DFT results

- NaNi6In13 in I-4m2: r2SCAN density ρ 7.96 g cm⁻³, ΔE vs. competing phases 59 meV/atom, E$_{coh}$ per atom 3.16 eV atom⁻¹, electronic density of states at the Fermi level N(E$_F$) 0.37 per eV per atom
- ScHf2Ti6N9 in R-3: r2SCAN heat of formation -1.95 eV atom⁻¹